First-principles data

Formula	Space group	Case	Theory	Remark	Result
TaNbCrFe	P4mm	(110) surface, 4.3 Å film	PBEsol	-	electronic density of states near the Fermi level (within about 0.2 eV) 1.287 states/eV per atom; near-E$_F$ spin polarization -18.61 %; max. atomic spin moment m$_s$ 1.097 Bohr magnetons
Sc5In2Al	I4/mmm	(100) surface, 8.9 Å film	r2SCAN	-	electronic density of states near the Fermi level (within about 0.2 eV) 1.294 states/eV per atom
La$_2$NiAl$_4$Ge$_2$	I4/mmm	-	PBEsol	-	electronic density of states near the Fermi level (within about 0.2 eV) 0.514 states/eV per atom
Pt$_3$Sb$_2$	Ibam	(110) surface plane, 11.1 Å film	rev-vdW-DF2	-	electronic density of states near the Fermi level (within about 0.2 eV) 0.453 states/eV per atom
YPd$_2$Si	P6$_3$/mmc	-	SOGGA	-	electronic density of states near the Fermi level (within about 0.2 eV) 0.462 states/eV per atom
BaSrGe$_3$	Cmcm	-	HSE06	-	electronic density of states near the Fermi level (within about 0.2 eV) 0.453 states/eV per atom
BaCo$_2$Ge$_2$	I4/mmm	(100) surface plane, 7.9 Å film	PBEsol	-	electronic density of states near the Fermi level (within about 0.2 eV) 0.830 states/eV per atom
W$_5$Ir$_4$Ni	P4/mmm	-	LDA	-	electronic density of states near the Fermi level (within about 0.2 eV) 0.569 states/eV per atom
Ag2CuSnSe4 (silver copper tin selenide)	I-4	(100)-oriented surface, 14.7 Å thick film	PBEsol	-	electronic density of states near the Fermi level (within about 0.2 eV) 0.532 states/eV per atom
InNiBi	F$\bar{4}$3m	(110) surface plane, 9.0 Å film	LDA	-	electronic density of states near the Fermi level (within about 0.2 eV) 0.384 states/eV per atom
CoPd$_2$Ni	R3m	(11$\bar{2}$0) surface plane, 5.3 Å film	LDA	-	electronic density of states near the Fermi level (within about 0.2 eV) 1.520 states/eV per atom; near-E$_F$ spin polarization -77.21 %; max. atomic spin moment m$_s$ 2.041 Bohr magnetons
Au$_3$In$_3$Sb	R$\bar{3}$	(11$\bar{2}$0) surface plane, 8.3 Å film	HSE06	doubtful	electronic density of states near the Fermi level (within about 0.2 eV) 0.297 states/eV per atom